r²SCAN+rVV10 shifted to the HSE06 gap gives Ge3Te2Se (P3m1) a n⊥c (λ = 589 nm) of 5.74 and a refractive index for 589 nm light polarised parallel to the c-axis of 6.18.